Simulation summary

crystal	space group	case	method	resistivity–mean free path product for transport along a, constant-λ approximation [×10⁻¹⁶ Ω m²]	b-axis ρ₀λ figure of merit in the constant-mean-free-path approximation [×10⁻¹⁶ Ω m²]	c-axis ρ₀λ figure of merit in the constant-mean-free-path approximation [×10⁻¹⁶ Ω m²]	ρ·λ (constant-MFP model, with ρ taken as 3/Tr σ) [×10⁻¹⁶ Ω m²]
orthorhombic hafnium nickel germanide Hf3Ni4Ge4	#71	crystal structure from r²SCAN, cell edges a, b, c in order of increasing length	r²SCAN	27.5	38.6	56.9	37.6